Formula	Space group	Case	Functional	Remark	Highest zone-center phonon frequency [cm-1]
ZnHgSeTe	Pmm2	(100) in-plane biaxial strain of -1%	SevenNet-0 (machine-learned potential)	without LO-TO splitting	161
Sc$_{2}$YAlN$_{4}$	Cm	-	PET-OMat-S (machine-learned potential)	without LO-TO splitting	630
Hf$_{2}$PdPtGeSi	Pmm2	-	PET-OMat-S (machine-learned potential)	without LO-TO splitting	277
MgGeN2	P3m1	-	LDA	without LO-TO splitting	821
CoAg	P$\bar{6}$m2	-	PET-OMat-S (machine-learned potential)	without LO-TO splitting	212
RhCo	P3m1	-	PBE	not the ground state; without LO-TO splitting	276
NiCu$_{4}$Al$_{2}$	R3m	-	EAM (force field)	doubtful: it relaxed to a cell whose proportions differ from the given one's by over 8%; without LO-TO splitting	278
HgTiO$_{2}$Cl$_{2}$	Pmm2	-	MACE-MPA-0+D3(BJ) (machine-learned potential)	without LO-TO splitting	470